orthorhombic CoPtZrSi2 (F222); PET-OMat-S (machine-learned potential); GH: 76.23 GPa; E_Hill: 199.6 GPa; Poisson's ratio νH in the Hill approximation: 0.309; polycrystalline longitudinal sound velocity: 5.545 km/s; transverse wave speed cT in a polycrystalline solid: 2.912 km/s; θD from elastic constants: 394.6 K
hexagonal RhCo3 (P-6m2), uniaxial strain ∥ [0001]: -1%; DFT (PBEsol); cell volume per atom: 11.3 Å^3/atom
orthorhombic MnSn4 (Fmmm); DFT (PBEsol); magnetization M: 0.00 μ_B/atom
cubic Mo4MnGaSe8 (F-43m), (111) in-plane biaxial strain of -2%; PBEsol+DMFT; largest long-lived d-shell local moment in the paramagnetic state: 3.222 μ_B; maximum instantaneous local moment of a d shell: 3.396 μ_B
orthorhombic BaPbHf2O6 (Pmm2); DFT (PBEsol); minimum optical phonon frequency ω_min at the Γ point (imaginary modes negative): 35.26 cm⁻¹; one-third of the trace of the high-frequency dielectric tensor: 5.329; isotropically averaged refractive index n(λ → ∞): 2.309
orthorhombic Hf4Fe3Co (Pmmm); DFT-LDA; calculated bandgap energy: 0.00 eV
monoclinic InBiSb2S3Te3 (Cm), Cm ordering, 100% unlike pairs; HSE06+D3(BJ); calculated bandgap energy: 0.86 eV
LiYbAg2Sb2 (P-3m1), -3% biaxial strain in the (0001) plane; DFT (PBEsol) (remark: doubtful: the average over energy may be far from the value at the Fermi level itself, and can even change the other way); average DOS within approximately ±0.2 eV of the Fermi level: 1.058 states/eV per atom